First-principles data

formula & symmetry & case & functional & result \\
\hline
WSb2O6 & Aea2 & 121Sb Mössbauer spectrum & r²SCAN & Sb isomer shift relative to InSb -4.93 mm/s; quadrupole coupling eQV_zz at the Sb site 16.99 mm/s; Vzz at the Sb nucleus -38.8 ×10²¹ V/m²; EFG asymmetry parameter η at the Sb site 0.53 \\
YPd6Sb & P4/mmm & - & r²SCAN & 11 component of the elastic stiffness tensor in Voigt notation 234 GPa; 12 component of the elastic stiffness tensor in Voigt notation 93.3 GPa; 13 component of the elastic stiffness tensor in Voigt notation 121 GPa; 33 component of the elastic stiffness tensor in Voigt notation 205 GPa; 44 component of the elastic stiffness tensor in Voigt notation 61.3 GPa; 66 component of the elastic stiffness tensor in Voigt notation 13.4 GPa \\
Y5Os4Si14 & P2_1/c, no. 14 & - & r²SCAN & E_form -0.7 eV/atom \\
Ca2Sc2Bi2P & I4/mmm, no. 139 & - & r2SCAN+rVV10 & average partial charge on calcium by Bader partitioning 1.41 e; average partial charge on scandium by Bader partitioning 1.53 e; average partial charge on bismuth by Bader partitioning -1.87 e; average partial charge on phosphorus by Bader partitioning -2.12 e \\
BaSmCuSe2S & Cmcm & - & r2SCAN+rVV10 & distance between the nearest copper and sulfur atoms 2.43 angstrom; distance between the nearest copper and selenium atoms 2.46 angstrom; distance between the nearest samarium and sulfur atoms 2.76 angstrom; distance between the nearest barium and sulfur atoms 3.16 angstrom \\
Rb2PO3F (dirubidium monofluorophosphate) & Pnma, no. 62 & - & r²SCAN & rubidium 4p occupation number per atom 6.0; occupied Rb 4p band centre relative to the VBM -8.81 eV; phosphorus 3p occupation number per atom 1.1; occupied P 3p band centre relative to the VBM -4.46 eV; oxygen 2p occupation number per atom 5.1; occupied O 2p band centre relative to the VBM -2.08 eV \\
LaRh4B4 & P4_2/n, no. 86 & - & r²SCAN & plasma frequency ωp 2.33 eV; √⟨v_F²⟩ 3.08 ×10⁵ m/s; ρ0λ product 29.7 ×10⁻¹⁶ Ω m²; minimum unscreened plasma frequency 1.76 eV; ħω_p (max) 3.19 eV; ρλ product along the best axis 17.8 ×10⁻¹⁶ Ω m² \\
LiHgOCl & Pmma & - & r2SCAN+rVV10 & valence-band density-of-states effective mass 1.8 m_e; effective valence band density of states (300 K) 6.3e+19 cm⁻³; energy separation ΔE to the next valence band 0.23 eV \\
TiV2Se4 & Fdd2, no. 43 & - & r²SCAN & E_form -1.2 eV/atom \\
Na3Tl3SnCl8 & R-3m, no. 166 & - & r2SCAN+rVV10 & Vzz at the Na nucleus -0.122 ×10²¹ V/m²; EFG asymmetry parameter η at the Na site 0.92; absolute value of eQV_zz/h at the sodium nucleus 0.308 MHz; Na NQR frequency ν_NQR (highest line) 0.174 MHz; Vzz at the Tl nucleus -6.65 ×10²¹ V/m²; EFG asymmetry parameter η at the Tl site 0.02 \\
BaCuFeAmO5 & P4mm, no. 99 & - & r2SCAN+U & hull distance 18 meV/atom; calculated density 8.11 g/cm³; heat of formation with spin-orbit effects included -2.355 eV/atom \\
BaIrP & P213 & - & r²SCAN & barium 5p occupation number per atom 6.0; EF-referenced center of mass of the occupied Ba 5p partial DOS -13.33 eV; iridium 5d occupation number per atom 8.3; EF-referenced center of mass of the occupied Ir 5d partial DOS -2.56 eV; phosphorus 3p occupation number per atom 3.9; EF-referenced center of mass of the occupied P 3p partial DOS -3.92 eV \\